According to DFT (PBEsol), tetragonal ordered Sn0.25Si0.75 (P-4m2, #115) (ε_biax = -1% in the (110) plane) has a strain energy of 1.946 meV/atom and a mean biaxial stress (tension positive) of -1.333 GPa.

According to DFT (PBE), tetragonal PZT 50/50 (P4mm, #99) (+0.5% uniaxial deformation along [110]) has a strain energy of 0.210 meV/atom and a uniaxial stress (tension positive) of 0.743 GPa.